At the r2SCAN meta-GGA level, Sc4CuAgGa2 (R-3m) shows an E_f of -0.5 eV atom⁻¹.

According to r2SCAN+rVV10, Pb3Bi2Te2Se4 (R-3m) has an E_f of -0.5 eV atom⁻¹.

According to r2SCAN+rVV10, Na2PbAt4 (Cmmm) has an E_f of -1.0 eV atom⁻¹.

At the r2SCAN meta-GGA level, YSc2 (C2/m) shows an E_f of 0.0 eV atom⁻¹.

At the r2SCAN meta-GGA level, TiNbPd4 (Pmmm) shows an E_f of -0.5 eV atom⁻¹.

According to r2SCAN+U, AlPuF6 (Fm-3m) has an E_f of -4.0 eV atom⁻¹.

At the r2SCAN meta-GGA level, Sc3TeSe (P21/m) shows an E_f of -1.2 eV atom⁻¹.

At the r2SCAN+rVV10 level, SnHPO4 (P21/c) shows an E_f of -1.9 eV atom⁻¹.

According to r2SCAN meta-GGA, Sn2SbO6 (P42/mnm) has an E_f of -1.6 eV atom⁻¹.

According to r2SCAN meta-GGA, V3Mo8 (C2/m) has an E_f of -0.1 eV atom⁻¹.

At the r2SCAN meta-GGA level, Zr2Fe2Ge2C (C2/m) shows an E_f of -0.5 eV atom⁻¹.

At the r2SCAN+rVV10 level, C11H8AgN5O3 (P-1) shows an E_f of 0.0 eV atom⁻¹.

At the r2SCAN+rVV10 level, La5Te6 (C2/m) shows an E_f of -1.8 eV atom⁻¹.

At the r2SCAN meta-GGA level, Ta4MoAs4 (I4/m) shows an E_f of -0.6 eV atom⁻¹.

At the r2SCAN+U level, Rb2BiCo3F12 (C2/m) shows an E_f of -2.5 eV atom⁻¹.

At the r2SCAN meta-GGA level, Zr6Fe2Cu (Immm) shows an E_f of 0.0 eV atom⁻¹.